{"formula": "AgGaAl4S8", "sg": "P-42m", "xc": "HSE06 hybrid DFT", "E_f [eV/atom]": -1.0}
{"formula": "Ag3MnF7 (silver manganese fluoride)", "sg": "P4/mbm, tetragonal", "xc": "r2SCAN+rVV10", "E_f [eV/atom]": -1.9}